Calculated properties

- HfSeTe in P3m1: optB86b-vdW DOS within ~0.4 eV of EF 0.208 states/eV per atom
- HfNb3O8 in I-42m: GGA-PBE (remark: doubtful) DOS within ~0.4 eV of EF 0.762 states/eV per atom
- Nb2W2Se7Te in P3m1: PBE+D3(BJ) DOS within ~0.4 eV of EF 0.406 states/eV per atom
- MgTi11Si8 in P4/m: AM05 DOS within ~0.4 eV of EF 0.740 states/eV per atom